amorphous multicomponent oxide with In, Ga and Zn cations in a mole ratio of 1:1:2, O atom (bonded to 3 In and 1 Zn; 3.44 Å from the defect) at interstitial H (charge +1; as a hydroxyl; nearest metals Zn at 2.4 Å, Zn at 2.6 Å, Zn at 2.9 Å, In at 2.9 Å and In at 3.4 Å) / r2SCAN (remark: such values missed their lab check; a learned potential made the glass) / C_Q(¹⁷O): 1.56 MHz / electric-field-gradient (EFG) asymmetry η: 0.32
amorphous InGaZnO4, O atom (bonded to 2 In and 1 Ga; 2.61 Å from the defect) at interstitial H (charge +1; as a hydroxyl; nearest metals Ga at 2.5 Å, In at 2.6 Å, In at 2.8 Å, Zn at 2.8 Å and Ga at 2.8 Å) / r2SCAN (remark: such values missed their lab check; a learned potential made the glass) / C_Q(¹⁷O): 5.22 MHz / electric-field-gradient (EFG) asymmetry η: 0.29
amorphous In-Ga-Zn oxide (In:Ga:Zn = 1:1:4), O atom (bonded to 2 In and 2 Zn; 3.72 Å from the defect) at interstitial H (charge -1; as a hydroxyl; nearest metals Ga at 2.5 Å, Zn at 2.6 Å, Zn at 2.6 Å, In at 2.6 Å and Zn at 2.7 Å) / LAK on r2SCAN geometries (remark: such values missed their lab check; a learned potential made the glass; it may ionize in a larger cell; metals trap two of the electrons, and in HSE06 such forms are almost never as stable as charge +1) / C_Q(¹⁷O): -3.03 MHz
amorphous multicomponent oxide with In, Ga and Zn cations in a mole ratio of 2:1:1, O atom (bonded to 3 In and 1 Zn; 2.76 Å from the defect) at interstitial H (charge -1; as H on metal; nearest metals In at 1.8 Å, Ga at 2.6 Å, Zn at 2.7 Å, Zn at 2.7 Å and In at 2.7 Å) / LAK on r2SCAN geometries (remark: such values missed their lab check; a learned potential made the glass; usually not the lowest form at this charge; includes a lasting rearrangement of the glass) / C_Q(¹⁷O): -2.34 MHz
amorphous oxide of Ga and Zn in the atomic ratio 2:1, O atom (neighbours Ga at 1.86 Å (which has 4 O), Ga at 1.90 Å (5 O), Ga at 2.04 Å (5 O); 3.81 Å from the defect) at an O vacancy (charge 0; the missing O was bonded to 3 Ga; nearest metals Ga at 1.4 Å, Ga at 1.6 Å, Ga at 2.3 Å, Zn at 3.2 Å and Ga at 3.3 Å) / LAK on r2SCAN geometries (remark: such values missed their lab check; a learned potential made the glass) / C_Q(¹⁷O): 4.47 MHz / electric-field-gradient (EFG) asymmetry η: 0.40
amorphous multicomponent oxide with In, Ga and Zn cations in a mole ratio of 2:3:1, O atom (bonded to 2 Ga; 1.95 Å from the defect) at interstitial H (charge +1; as a hydroxyl; nearest metals Ga at 2.6 Å, Zn at 2.6 Å, Ga at 2.6 Å, Ga at 2.9 Å and Ga at 3.3 Å) / HSE06 on r2SCAN geometries (remark: such values missed their lab check; a learned potential made the glass; the sign means little, as η is near 1) / C_Q(¹⁷O): -5.09 MHz
amorphous oxide of Ga and Zn in the atomic ratio 1:1, O atom (bonded to 3 Ga at 1.85 to 1.87 Å), defect-free, quenched sample 2 / HSE06 on r2SCAN geometries (remark: such values missed their lab check; a learned potential made the glass) / C_Q(¹⁷O): 5.04 MHz
amorphous oxide of In and Zn in the atomic ratio 2:1, O atom (bonded to 3 In and 1 Zn; 2.77 Å from the defect) at interstitial H (charge +1; as a hydroxyl; nearest metals Zn at 2.7 Å, In at 2.7 Å, In at 2.9 Å, Zn at 3.0 Å and In at 3.2 Å) / LAK on r2SCAN geometries (remark: such values missed their lab check; a learned potential made the glass) / C_Q(¹⁷O): 3.60 MHz
amorphous multicomponent oxide with In, Ga and Zn cations in a mole ratio of 5:1:6, O atom (bonded to 3 In and 1 Zn at 2.03 to 2.24 Å), defect-free, quenched sample 3 / r2SCAN with semicore states (remark: such values missed their lab check; a learned potential made the glass) / C_Q(¹⁷O): 0.65 MHz
amorphous In-Ga-Zn oxide (In:Ga:Zn = 1:3:2), O atom (bonded to 1 Ga and 2 Zn; 3.30 Å from the defect) at interstitial H (charge -1; as H on metal; nearest metals Zn at 1.7 Å, Zn at 1.7 Å, Zn at 2.4 Å, Zn at 3.1 Å and In at 3.1 Å) / LAK on r2SCAN geometries (remark: such values missed their lab check; a learned potential made the glass; usually not the lowest form at this charge) / C_Q(¹⁷O): 4.94 MHz
amorphous In2O3, O atom (bonded to 3 In at 2.09 to 2.15 Å) (the higher in coupling of 2 such), defect-free, quenched sample 2 / r2SCAN (remark: such values missed their lab check; a learned potential made the glass) / C_Q(¹⁷O): 4.57 MHz / electric-field-gradient (EFG) asymmetry η: 0.27
amorphous In-Ga oxide (In:Ga = 1:1), O atom (bonded to 2 In and 1 Ga at 1.86 to 2.22 Å), defect-free, quenched sample 2 / HSE06 on r2SCAN geometries (remark: such values missed their lab check; a learned potential made the glass) / C_Q(¹⁷O): 5.47 MHz
amorphous oxide of In and Ga in the atomic ratio 3:1, O atom (bonded to 3 In; 2.54 Å from the defect) at interstitial H (charge +1; as a hydroxyl; nearest metals In at 2.6 Å, In at 2.7 Å, In at 2.8 Å, Ga at 2.9 Å and In at 3.5 Å) / LAK on r2SCAN geometries (remark: such values missed their lab check; a learned potential made the glass) / C_Q(¹⁷O): 5.08 MHz
amorphous multicomponent oxide with In, Ga and Zn cations in a mole ratio of 2:1:3, O atom (bonded to 2 In and 1 Zn; to 2 In and 2 Zn without the defect; 3.88 Å from the defect) at interstitial H (charge -1; as a hydroxyl; nearest metals Ga at 2.4 Å, Zn at 2.5 Å, Zn at 2.5 Å, In at 2.5 Å and Zn at 2.6 Å) / LAK on r2SCAN geometries (remark: such values missed their lab check; a learned potential made the glass; it may ionize in a larger cell; metals trap two of the electrons, and in HSE06 such forms are almost never as stable as charge +1; includes a lasting rearrangement of the glass; the sign means little, as η is near 1) / C_Q(¹⁷O): 3.06 MHz
amorphous multicomponent oxide with In, Ga and Zn cations in a mole ratio of 3:2:1, O atom (bonded to 2 In, 1 Ga and 1 Zn; 2.51 Å from the defect) at interstitial H (charge +1; as a hydroxyl; nearest metals In at 2.6 Å, Ga at 2.6 Å, In at 2.8 Å, In at 3.1 Å and In at 3.1 Å) / r2SCAN (remark: such values missed their lab check; a learned potential made the glass; includes a lasting rearrangement of the glass) / C_Q(¹⁷O): 4.78 MHz / electric-field-gradient (EFG) asymmetry η: 0.28
amorphous oxide of In and Zn in the atomic ratio 5:1, O atom (bonded to 3 In; 3.96 Å from the defect) at an O vacancy (charge +2; the missing O was bonded to 2 In and 1 Zn; nearest metals In at 1.9 Å, Zn at 2.0 Å, In at 2.2 Å, In at 3.0 Å and In at 3.2 Å) / HSE06 on r2SCAN geometries (remark: such values missed their lab check; a learned potential made the glass; the structure isn't a minimum in HSE06) / C_Q(¹⁷O): 3.82 MHz
amorphous multicomponent oxide with In, Ga and Zn cations in a mole ratio of 3:1:1, O atom (bonded to 2 In, 1 Ga and 1 Zn at 1.85 to 2.25 Å), defect-free, quenched sample 2 / r2SCAN with semicore states (remark: such values missed their lab check; a learned potential made the glass) / C_Q(¹⁷O): 3.07 MHz
amorphous multicomponent oxide with In, Ga and Zn cations in a mole ratio of 1:3:6, O atom (bonded to 3 Zn; 3.12 Å from the defect) at an O vacancy (charge +2; the missing O was bonded to 1 Ga and 2 Zn; nearest metals Ga at 1.8 Å, Zn at 2.6 Å, Zn at 3.0 Å, Zn at 3.3 Å and Zn at 3.5 Å) / LAK on r2SCAN geometries (remark: such values missed their lab check; a learned potential made the glass; includes a lasting rearrangement of the glass) / C_Q(¹⁷O): 4.61 MHz
amorphous In-Ga-Zn oxide (In:Ga:Zn = 2:2:1), O atom (bonded to 3 Ga at 1.86 to 1.89 Å), defect-free, quenched sample 4 / HSE06 on r2SCAN geometries (remark: such values missed their lab check; a learned potential made the glass) / C_Q(¹⁷O): 4.35 MHz
amorphous multicomponent oxide with In, Ga and Zn cations in a mole ratio of 4:2:3, O atom (bonded to 4 In; 2.67 Å from the defect) at an O vacancy holding one H (charge -1; as H on metal; the missing O was bonded to 2 In and 2 Zn; nearest metals Zn at 1.8 Å, Zn at 1.9 Å, In at 2.1 Å, In at 2.5 Å and Zn at 3.6 Å) / r2SCAN (remark: such values missed their lab check; a learned potential made the glass; it may ionize in a larger cell; metals trap two of the electrons, and in HSE06 such forms are almost never as stable as charge +1) / C_Q(¹⁷O): 1.75 MHz / electric-field-gradient (EFG) asymmetry η: 0.27
amorphous multicomponent oxide with In, Ga and Zn cations in a mole ratio of 1:4:1, O atom (bonded to 3 Ga; 3.30 Å from the defect) at an O vacancy (charge 0; the missing O was bonded to 1 In and 2 Ga; nearest metals Ga at 1.3 Å, Ga at 1.7 Å, In at 2.5 Å, Ga at 3.1 Å and Ga at 3.4 Å) / LAK on r2SCAN geometries (remark: such values missed their lab check; a learned potential made the glass) / C_Q(¹⁷O): 3.92 MHz